Simulation summary

AgSrLaTeO6 [F-43m] was studied in DFT-r2SCAN, where its formation enthalpy equals -2.0 eV per atom.
Ga2InSbAs2 [P3m1] was studied in PET-OMAD-S (machine-learned potential), where its formation enthalpy equals -0.1 eV per atom.
Within PET-OMat-S (machine-learned potential), SnGe [P2/c] is found to have a formation enthalpy of 0.2 eV per atom.
Nb2CN [Imma] was studied in PET-OMat-S (machine-learned potential), where its formation enthalpy equals -0.8 eV per atom.
Within DFT-PBEsol, PtCoGeSi [P21/m] is found to have a formation enthalpy of -0.6 eV per atom.
Within PBE+D3(BJ), SrZnAsI [Pmm2] is found to have a formation enthalpy of -0.7 eV per atom.
BaHg2SnO5 [P3m1] was studied in PBE+D3(BJ), where its formation enthalpy equals -1.0 eV per atom.
CdHfMoO6 [P312] was studied in DFT-r2SCAN, where its formation enthalpy equals -2.5 eV per atom.
Within MACE-MPA-0 (machine-learned potential), GaAlPSb [P3m1] is found to have a formation enthalpy of -0.3 eV per atom.
Within DFT-PBEsol, Ruddlesden–Popper La4Co3O10 [I4/mmm] is found to have a formation enthalpy of -2.5 eV per atom.
Fe3Co4 [R-3m] was studied in DFT-r2SCAN (remark: doubtful: it includes the strain energy of another functional's geometry), where its formation enthalpy equals 0.6 eV per atom.
Within MACE-MPA-0 (machine-learned potential), CoCuIn [P63/mmc] is found to have a formation enthalpy of 0.2 eV per atom.
Within PET-OMat-S (machine-learned potential), HfTiSi4 [Amm2] is found to have a formation enthalpy of -0.5 eV per atom.
Within vdW-DF-cx, Lu4IrAuAg2 [R-3m] is found to have a formation enthalpy of -0.6 eV per atom.
Within DFT-r2SCAN, Pb3Se2Te [P-3m1] is found to have a formation enthalpy of -0.6 eV per atom.
Within rev-vdW-DF2, ScBN2 [P-3m1] (remark: doubtful) is found to have a formation enthalpy of -0.2 eV per atom.
BaZrSi2 [Amm2] was studied in DFT-PBEsol, where its formation enthalpy equals -0.4 eV per atom.
Within SevenNet-0 (machine-learned potential), Au3Ag5 [Pm] is found to have a formation enthalpy of 0.0 eV per atom.
Pb2ZnReO6 [Fm-3m] was studied in MS2 (remark: doubtful: it includes the strain energy of another functional's geometry), where its formation enthalpy equals -1.4 eV per atom.
LiPdAl2 [Fm-3m] was studied in optB88-vdW (remark: doubtful: it includes the strain energy of another functional's geometry), where its formation enthalpy equals -0.6 eV per atom.
In2Ga2P3Sb [Amm2] was studied in DFT (LDA) (remark: doubtful: it includes the strain energy of another functional's geometry), where its formation enthalpy equals -0.2 eV per atom.
Within DFT (LDA), CoNi2B3 [Cmcm] (remark: doubtful: it includes the strain energy of another functional's geometry) is found to have a formation enthalpy of -0.4 eV per atom.
Within DFT-r2SCAN, Pb8Cd2S5Te5 [Cm] (remark: doubtful: it includes the strain energy of another functional's geometry) is found to have a formation enthalpy of -0.5 eV per atom.
WTaS4 [P-6m2] was studied in DFT-PBE (remark: doubtful: it includes the strain energy of another functional's geometry), where its formation enthalpy equals -1.0 eV per atom.